First-principles data

formula	case	theory	remark	energy change on moving the solute from a substitutional site in bulk Mo to the most stable segregation site [eV]
Ag segregant at the Σ3 (112)[1-10] STGB in bcc Mo	solute concentration at the boundary of 1 atom/0.73 nm²	r2SCAN	this method missed its lab check	-0.39